formula; case; theory; remark; result
Zn(C₂H₅)F(ads) → ZnF(ads) + C₂H₅(ads) on Ru(0001); -; optB88-vdW//rev-vdW-DF2; "the same calculation in rev-vdW-DF2 missed its lab check; the saddle is mainly another motion than the bond's breaking"; "activation energy (Ea) relative to the adsorbed reactant state 0.23 eV; transition-state energy referenced to the vapor-phase reactant -1.30 eV"
the reaction Si2H6* → SiH3SiH2* + H* on Mo(110) precovered with 5.3 Cl per nm²; 1.12 nm² cell; r2SCAN+rVV10//rev-vdW-DF2; "the same calculation in rev-vdW-DF2 missed its lab check on clean surfaces' barriers; an adsorbate has partly split; it may split as it lands; the top lies below the separated reactants or products"; activation energy (Ea) relative to the adsorbed reactant state 0.04 eV